Computed values

Formula & Space group & System & Theory & Result \\
\hline
Fe2 Ni4 Pd1 Pt1 & Pmmm, no. 47 & - & PBEsol & density of states N(E) averaged over approximately E$_{F}$ ± 0.2 eV 0.809 states/eV per atom; spin polarization near E$_{F}$ -58.37 %; maximum atom-resolved spin moment 2.957 μ_B \\
Li4 Mg1 & C2/m, no. 12 & biaxial ε$_{∥}$ = +3%, (001) plane & LDA (VWN) & density of states N(E) averaged over approximately E$_{F}$ ± 0.2 eV 0.508 states/eV per atom \\
Co1 Pt2 Si6 & Immm, no. 71 & - & PBEsol & density of states N(E) averaged over approximately E$_{F}$ ± 0.2 eV 0.164 states/eV per atom \\
As1 Nb1 O6 Sr2 & P4/mmm, no. 123 & - & PBEsol & density of states N(E) averaged over approximately E$_{F}$ ± 0.2 eV 0.075 states/eV per atom \\